gas-phase dissociation EtOH → CH2OH + CH3, parent molecule: ethanol by r²SCAN-D4//ωB97X-D3(BJ) (remark: not checked against measurements) → bond dissociation energy at 0 K 3.32 eV
the gas-phase dissociation Si(NMe2) → Si + NMe2 by CCSD(T)//ωB97X-D3(BJ) (remark: not checked against measurements) → bond dissociation energy at 0 K 3.95 eV
the gas-phase dissociation AlMe2F → AlMeF + CH3 by CCSD(T)//ωB97X-D3(BJ) (remark: not checked against measurements) → bond dissociation energy at 0 K 3.56 eV
reaction CH3CF=CH2(g) → CH2CFCH2(g) + H(g), parent molecule: 2-fluoropropene by CCSD(T)//ωB97X-D3(BJ) (remark: not checked against measurements) → bond dissociation energy at 0 K 3.80 eV
gas-phase dissociation nHexNH2 → CH3CH2CH2CH2CH2CH2 + NH2, parent molecule: hexylamine by CCSD(T)//ωB97X-D3(BJ) (remark: not checked against measurements) → bond dissociation energy at 0 K 3.60 eV
WCl3(OH) → WCl3 + OH (gas phase) by CCSD(T)//ωB97X-D3(BJ) (remark: not checked against measurements) → bond dissociation energy at 0 K 4.12 eV
SiH3(NH2) → SiH3 + NH2 (gas phase) by CCSD(T)//ωB97X-D3(BJ) (remark: not checked against measurements) → bond dissociation energy at 0 K 4.33 eV
the gas-phase dissociation NbH5 → NbH4 + H by ωB97M-V//ωB97X-D3(BJ) (remark: not checked against measurements) → bond dissociation energy at 0 K 2.32 eV
SnH3(SH) → SnH3 + SH (gas phase) by B2GP-PLYP-D3(BJ)//ωB97X-D3(BJ) (remark: not checked against measurements) → bond dissociation energy at 0 K 3.09 eV
the gas-phase dissociation MoMe → Mo + CH3 by CCSD(T)//ωB97X-D3(BJ) (remark: not checked against measurements) → bond dissociation energy at 0 K 2.03 eV
the gas-phase dissociation CF2ClCF2Cl → CF2ClCF2 + Cl, parent molecule: 1,2-dichlorotetrafluoroethane by ωB97M-V//ωB97X-D3(BJ) (remark: not checked against measurements) → bond dissociation energy at 0 K 3.62 eV
gas-phase bond fission of CClI2 yielding CClI + I by CCSD(T)//ωB97X-D3(BJ) (remark: not checked against measurements) → bond dissociation energy at 0 K 1.69 eV
the gas-phase dissociation 4-ClC6H4NH2 → C6H5ClN (SMILES [NH]c1ccc(Cl)cc1) + H, parent molecule: 4-chloroaniline by ωB97M-V//ωB97X-D3(BJ) (remark: not checked against measurements) → bond dissociation energy at 0 K 3.87 eV
gas-phase bond fission of SiHFClI yielding SiFClI + H by PBE0-D3(BJ)//ωB97X-D3(BJ) (remark: not checked against measurements) → bond dissociation energy at 0 K 3.65 eV
gas-phase dissociation CoMe(CO) → Co(CO) + CH3 by ωB97M-V//ωB97X-D3(BJ) (remark: not checked against measurements; spin-contaminated) → bond dissociation energy at 0 K 2.81 eV
gas-phase dissociation GaH(OMe) → Ga(OMe) + H by B2GP-PLYP-D3(BJ)//ωB97X-D3(BJ) (remark: not checked against measurements) → bond dissociation energy at 0 K 0.98 eV